Simulation summary

When BeS (F-43m) is measured, the formation enthalpy is -1.21 eV/atom (298 K).
Q: What does r²SCAN+rVV10 give for B8 BeS?
A: The ΔE_f is -0.73 eV/atom.

Task: estimate the PET-OMAD-S (machine-learned potential) result for Ga3ZnY [I4mm].
Answer: ΔE_f -0.44 eV/atom

Q: What does r²SCAN give for YPdGa2 [R-3m]?
A: The density ρ is 7.190 g/cm3, the ⟨d_NN⟩ is 2.663 Å, the unit-cell edge length a is 4.222 Å, the length of lattice vector c is 15.03 Å and the mean Ga-site bond distance (CN = 3) is 2.547 Å.

Q: What does r²SCAN give for Ir3CoSb4Te4 [R3] (biaxially strained by -2.4% in the (0001) plane)?
A: The energy difference ΔE with respect to the unstrained lattice is 21.08 meV per atom and the direction-averaged in-plane stress σ_ip (positive for tension) is -6.753 GPa.

Task: estimate the evGW0@r²SCAN result for In8NP7 [P-4m2].
Answer: calculated band gap E_g 0.43 eV

Q: What does PBEsol give for Al2FeY [Cmcm]?
A: The volume is 17.4 Å^3/atom.

Task: estimate the r²SCAN result for MgZn5Te6 [P-31m].
Answer: volume 24.2 Å^3/atom

Q: What does BLYP give for ordered ZnS0.6Se0.4 [Cm]?
A: The volume is 23.2 Å^3/atom.